First-principles data

With DD-r2SCAN, we obtain for a W substitutional on In (WIn) in monoclinic indium gallium zinc oxide (InGaZnO4) (P2/m) (cation-ordered structure, In site coordinated by 6 O, average distance 2.19 Å, total magnetic moment 1 μB for q = +2 and 2 μB for q = +1) a transition level ε(2+/1+) measured from the VBM of 3.06 eV and a transition level ε(2+/1+) measured down from the CBM of 1.03 eV.
Calculations on the gas-phase reaction MgCl(OSiMe3) → MgCl + OSiMe3 with a collision-limit estimate on ωB97M(2)//PBE0-D3(BJ) (remark: not checked against measurements) yield a log10(k∞,max/s⁻¹) at 200 °C of -33.2, a log10(k∞,max/s⁻¹) at 300 °C of -24.2 and a log10(k∞,max/s⁻¹) at 400 °C of -17.8.
With PBEsol on HSE06 geometries, we obtain for the complex formed by a B substitutional on C and a B substitutional on C (BC–BC) in 4H-SiC (4H polytype, charge +1, spin 1/2, on the quasi-cubic site of C and the quasi-cubic site of C, about C1 symmetry, nucleus: B with 4 Si at 1.94 to 2.12 Å, part of the defect and with the most spin) (remark: probably depends on the cell's size) an a_iso(¹¹B) of 6.06 MHz, a b(¹¹B) (A∥ = a + 2b) of 6.66 MHz, a CQ(¹¹B) of 2.46 MHz and a local spin population from Voronoi analysis of 0.093 electrons.
With LAK, we obtain for HfB12 (Fm-3m) (r2SCAN structure) a vF (Fermi-surface average) of 12.3 ×10⁵ m/s.
With r2SCAN+rVV10//rev-vdW-DF2, we obtain for RhF* + * → Rh* + F* on Rh(111), with * a surface site (remark: the same calculation in rev-vdW-DF2 missed its lab check; the slab's lower magnetic state isn't used) an activation energy from the adsorbed reactant of 0.70 eV.
Calculations on Si-terminated Mo3Si(110) with one Mo atom 1.5 Å below the surface replaced by Sn (off-site relaxation of Sn) with rev-vdW-DF2 yield a signed vertical distance of Sn above the clean slab's top atoms of 0.12 Å, an off-site displacement of Sn of 1.65 Å, a nearest Sn–Si separation of 2.50 Å, a nearest Sn–Mo separation of 2.85 Å, a Bader charge of the tin atom of -0.10 e and a max. host atom displacement of 0.34 Å.
With RPBE//PBE0-D3(BJ), we obtain for the gas-phase reaction Al(N(CH3)2)2Cp → Al(CH3NCH2)Cp + HN(CH3)2 (remark: the same calculation in ωB97M-V missed its lab check on main-group barriers) a ΔH‡(298 K), single step of 186.8 kJ/mol.
Calculations on O on C's site in C (Fd-3m) (charge +1, spin 1/2, about C3v symmetry, nucleus: C with 4 C at 1.48 to 1.54 Å, 1.48 Å from the atom with the most spin, mean of 3 alike) with hybrid DFT (HSE06) yield a ¹³C hyperfine A-tensor eigenvalue closest to zero of -25.5 MHz, a ¹³C hyperfine tensor eigenvalue with the second-largest absolute value of -28.2 MHz, a largest-magnitude principal component of the carbon-13 HFC tensor of -29.8 MHz and a part of the ¹³C hyperfine constant a_iso due to core-electron spin polarization of 3.14 MHz.
Calculations on C* on Mo(110) with 7.1 pre-adsorbed CO* per nm² (A = 1.12 nm²) with rev-vdW-DF2 (remark: the layer rearranges into a higher form than its reference, and a lower one may exist) yield a shortest adsorbate-to-substrate C–Mo bond distance of 1.99 Å.
With ωB97M-V//ωB97X-D3(BJ), we obtain for the gas-phase dissociation SiCl2(thf)⁻ (in loosely held pieces) → SiCl(thf)⁻ (as loosely held pieces) + Cl (thf: tetrahydrofuran) (remark: not checked against measurements) a dissociation energy at 0 K of 4.52 eV.
With B2GP-PLYP-D3(BJ)//ωB97X-D3(BJ), we obtain for the gas-phase dissociative ionization e⁻ + SH(NEtMe) → S(NEtMe)⁺ + H + 2 e⁻ (remark: not checked against measurements) a thermodynamic energy threshold E_thr at 0 K of 10.34 eV.
Calculations on the Be–Hg pair (neutral atoms, isolated) (lowest state found, classical two-body scattering using the repulsive portion of V(R), COM collision energy) with scalar-relativistic MP2 (remark: not checked against measurements) yield a transport cross section at 100 eV of 2.64 Å², a transport cross section at 300 eV of 1.48 Å², a transport cross section at 1000 eV of 0.673 Å² and a transport cross section at 3000 eV of 0.295 Å².
Calculations on the gas-phase reaction RhI3 + NH3 → RhI2(NH2) + HI with transition-state theory on r2SCAN-D4//PBE0-D3(BJ) (remark: not checked against measurements; the saddle lies below the separated products; a ground state's spin is unsure; the barrier from the reactants' complex may be much higher) yield a common logarithm of the pseudo-unimolecular rate constant in s⁻¹ at 200 °C with the co-reactant at 100 Pa of -3.7, a common logarithm of the pseudo-unimolecular rate constant in s⁻¹ at 300 °C with the co-reactant at 100 Pa of -2.5 and a common logarithm of the pseudo-unimolecular rate constant in s⁻¹ at 400 °C with the co-reactant at 100 Pa of -1.6.
Calculations on the reaction P(SiH3)3(g) + Cl* → P(SiH3)2* + SiH3Cl(g) (exchange with a surface group; the two bonds swap partners) at a surface Si atom on Si(111):Cl (simulation cell of area 1.15 nm²) with transition-state theory on HSE06-D3(BJ)//r2SCAN+rVV10 with a ωB97M-V cluster correction (remark: not checked against measurements) yield a common logarithm of the reaction rate in s⁻¹ per open site under 1 Torr of reactant gas at 400 °C of -22.7, a common logarithm of the reaction rate in s⁻¹ per open site under 1 Torr of reactant gas at 600 °C of -18.0, a common logarithm of the reaction rate in s⁻¹ per open site under 1 Torr of reactant gas at 800 °C of -14.9, a common logarithm of the reaction rate in s⁻¹ per open site under 1 Torr of reactant gas at 1000 °C of -12.8, a log10 of the first-order rate constant in s⁻¹ for barrier crossing from the adsorbed state at 400 °C of -14.7 and a log10 of the first-order rate constant in s⁻¹ for barrier crossing from the adsorbed state at 600 °C of -9.5.
With PBE0-D3(BJ) on r2SCAN+rVV10 geometries, we obtain for the reaction Si-N + H2O → Si-OH + H-N of one molecule with one Si-N bond in Si-rich a-SiN:H with 13 at.% H (Si52N56H16 model) (lowest among the bonds of this kind examined) (remark: the same calculation in r2SCAN+rVV10 missed its lab check on reaction energies; the glass is a bond-switching model; includes a lasting rearrangement of the glass) a reaction energy relative to the gas-phase molecule and the pristine glass (negative = exothermic) of -1.26 eV.
Calculations on a metal with a share of the trapped electrons at interstitial H (charge -1; with two electrons trapped on metals) in a-In-Ga-O (cation ratio In:Ga = 3:1) with HSE06 on r2SCAN geometries (remark: such values missed their lab check, which had only other elements; a learned potential made the glass; most sites may ionize in a larger cell; some sites aren't minima in HSE06; some sites include a lasting rearrangement of the glass; most sites are probably less stable than at charge +1) yield a mean absolute ¹¹⁵In NQCC (C_Q) for the 7 sites with 5 O in the first coordination shell of 205 MHz.
Calculations on 2-atom Mo cluster on the Ir(111) surface (minimum-energy configuration found, non-reacted with the surface) with DFT-PBEsol (remark: the same calculation in r2SCAN+rVV10 missed its lab check) yield a per-atom dissociation energy of the supported cluster into isolated adatoms of -0.02 eV, a single-atom removal energy, referenced to an isolated adatom on the surface of -0.04 eV, an energy per atom relative to the bulk metal of 1.30 eV and an average energy per atom needed to remove all atoms of the cluster from the surface to vacuum as free atoms of 5.82 eV.
Calculations on O at the asymmetric 52.2° grain boundary (3 -4 0)/(2 -11 10) (Σ75) in CsCl-type RuAl (lowest arrangement found, 3.0 solute atoms per nm²) with DFT (r2SCAN) yield a min. O-Al interatomic distance, d_min of 1.78 Å, a mean Bader charge QB per O impurity atom of -1.60 e and a mean Voronoi volume V_Vor per O impurity atom of 10.8 Å^3.
Calculations on non-polar orthorhombic (Pbcn) HfO2 with Co on 6.25% of the cation sites and compensating vacancies on 3.12% of the O sites (stress-free, one quasi-random Hf30Co2O62 cell) with r2SCAN+rVV10 yield a mean Bader charge on Co atoms of 1.36 e, a mean Bader charge on Hf atoms of 2.73 e and a mean Bader charge on O atoms of -1.36 e.
With DLPNO-CCSD(T)/CBS//B3LYP-D4 plus ωB97M-V/SMD solvation, we obtain for H2O + Si(OH)(AsH2)(SiH3)2 → Si(OH)2(AsH2)(SiH3) + SiH4 (in water) (1 M in pure H2O, no dissociation, no explicit solvent waters) (remark: checked against only a few measurements) a Gibbs free energy change for the reaction at 25 °C of -98.9 kJ/mol.
With r2SCAN+rVV10, we obtain for the reaction Si-O + H2O → Si-OH + H-O of one molecule with one Si-O bond in MgSiO3 (amorphous) (one bond chosen as representative, 1.62 Å long, coordination 4 O at the attacked Si and 2 Si at the leaving O, angle at that O 122°) (remark: a learned potential made the glass; other bonds change too; the highest of 2 saddles; rough, as the saddle's unstable mode wasn't resolved; the attacked bond doesn't fully break) a ZPE(TS) − ZPE(free gas) − ZPE(empty glass) of 0.08 eV.
Calculations on the heterogeneous reaction Mo(PF3)6(gas) + Si2H6(gas) → MoSi2(solid) + 6 PF3(gas) + 3 H2(gas) with ωB97M(2) with measured sublimation enthalpies and rev-vdW-DF2's formation energy of the solid (remark: the same calculation in ωB97M-V missed its lab check) yield a reaction enthalpy ΔH at T = 298 K of 1.02 eV.
With TASK, we obtain for oxygen vacancy (V_O) close to the interface between amorphous SiO2 and amorphous InGaZnO4 (within a-SiO2, 1.5 Å beyond interface 2, first shell of 2 Si) (remark: one site in one model; one charge is only metastable; includes a wider rearrangement of the stack; the carrier is trapped on other atoms nearby; a lower state of another sort isn't counted; not converged with the cell's size; the same calculation in HSE06 missed its lab check) an Et − Ev (+2/0), a-InGaZnO4 of 2.94 eV.
With r2SCAN+rVV10//rev-vdW-DF2, we obtain for tmeda adsorbed on Si-terminated CoSi2(111) precovered with 2.7 Co per nm² (1.12 nm² cell, tmeda: tetramethylethylenediamine) (remark: the same calculation in rev-vdW-DF2 missed its lab check on clean surfaces; may include the slab's own magnetism) a binding energy to the surface (negative if bound) of -2.32 eV and an adsorption energy penalty vs. the clean surface (positive = weaker binding) of -0.45 eV.
With DFT (r2SCAN), we obtain for Na on Ti's site in cubic SrTiO3 (Pm-3m) a Q_Bader(Na), q = -1 of 0.84 e and a Q_Bader(Na), q = -3 of 0.85 e.
With ωB97M-V/SMD//B3LYP-D4, we obtain for the NH3-assisted reaction of H2O with Si(OSiH3)3-F (a fluorinated SiO2 model cluster) that breaks the Si-F bond in aqueous solution (3 extra explicit H2O, [etchant] = 1 M, associative pathway) (remark: this method missed its lab check) an Eel(product complex) − Eel(separated reactants) of -70.0 kJ/mol.
Calculations on SiCl4 adsorbed on bare amorphous Al2O3 (coverage 0.90 per nm², intact) with ωB97M-V//r2SCAN+rVV10 (remark: not checked against measurements; one small patch, and a learned potential made the glass; at best metastable, as a reacted form is lower in r2SCAN+rVV10) yield a ΔE_ads (negative means binding) of -0.71 eV.
With r2SCAN+rVV10, we obtain for a freestanding (-111)-oriented monoclinic Hf0.5Zr0.5O2 (P21/c) thin film with a thickness of 6 cation layers (Hf and Zr in alternate planes, bare, doped with 1 Ge for Hf per 44 Å² cell, dopants in the outermost cation layer) (remark: this method missed its lab check) a segregation energy from the film's middle (negative if favorable) of -0.724 eV per Ge.
Calculations on the reaction aniline → NHPh* + H* (by N-H scission) on hydroxylated wurtzite ZnO(0001) (5.6 bridging OH/nm²) (supercell area of 1.08 nm²) with r2SCAN+rVV10 (remark: this method missed its lab check on barriers; the polar slab has an unscreened field) yield an ETS relative to the separated reactants of -1.31 eV.
Calculations on O-deficient monoclinic Hf0.5Zr0.5O2 (P21/c) with 3.12% of O sites vacant and uncompensated (Hf16Zr16O62 SQS supercell, one configuration, matched to the polar phase's (111) plane at +2% biaxial strain, own lowest-energy orientation) with DFT-PBEsol (remark: not checked against measurements) yield a calculated band gap (counting any defect levels) of 1.1 eV.
Calculations on the 8-formula-unit perovskite SrHfO3 cell containing 1 Y and 1 Ta in place of Hf atoms (lowest-energy configuration found, relaxed to zero stress, space group P-1) with r2SCAN+rVV10 (remark: not checked against measurements) yield an average Y bond length of 2.204 Å, a smallest nearest-neighbor distance around Y of 2.186 Å, an Y-site ECoN of 6, a largest Y displacement magnitude u_max from ideal positions of 0.00 Å and a largest O displacement magnitude u_max from ideal positions of 0.54 Å.
Calculations on Al(CH3)3 adsorbed on the bare GaN(10-10) surface (coverage 1.01 per nm², reacted: split into AlCH3 (on Ga and N) and 2 × CH3 (on Ga), 2 Al-C bonds opened) with ωB97M-V//r2SCAN+rVV10 (remark: not checked against measurements; counts from the monomer, though the vapour can be largely dimers; other products may be lower) yield a reactive adsorption energy E_ads vs. gas-phase adsorbate (more negative = stronger binding) of -3.52 eV.